First-principles data

crystal	symmetry	system	functional	result
Li2HgGeO4	I-42m	-	ensemble Monte Carlo (on r²SCAN's valleys corrected by HSE06)	mean velocity of electrons over their first 50 nm at 100 kV/cm and 600 K 0.40 10⁷ cm/s; drift velocity of electrons at 100 kV/cm and 600 K 0.41 10⁷ cm/s
CuBe2GaTe4	I-42m	-	strained cells' levels (r²SCAN, without spin-orbit coupling)	holes' deformation potential 1.6 eV
In2GeTe	I-42d	-	QSGW	calculated band gap 0.61 eV
LiCa4In3	Im-3m	-	DFT-r2SCAN	density 3.74 g/cm³; energy above competing phases -7 meV/atom; cohesive energy 2.63 eV/atom; states at Fermi level 0.31 per eV per atom
Ca4Ni2RuC5(001) surface	C2/m	-	DFT-r2SCAN	surface energy 0.78 J/m2
pyrochlore Mn2In2O7	-	gap: G0W0, wavelength: 589, thickness: 30	r²SCAN+rVV10 with independent particles and G0W0's gap, at 589 nm	refractive index at 589 nm, if that lies below the direct gap 2.66; birefringence at 589 nm, if that lies below the direct gap 0.000
Sr2Zn3O5	Amm2	carriers: both	HSE06 with spin-orbit coupling where it matters, averaged at 300 K, over all directions	mean hole mass in HSE06 4.39 mₑ
Ag2MgGeTe4	I-4	temperature: 600, bands: hse06, carriers: electrons, doping: 19	AMSET without the carriers' screening of phonons (r²SCAN's bands fitted to HSE06's, with spin-orbit coupling)	rate at which polar phonons scatter electrons in the pure crystal at 600 K 45.3 per ps; Seebeck coefficient with 10¹⁹ electrons per cm³ at 600 K by AMSET -317 μV/K